compound & symmetry & functional & bulk modulus [GPa] \\
\hline
monoclinic ZnCdMg$_{2}$S$_{4}$ & Pm & PET-OMat-S (machine-learned potential) & 57 \\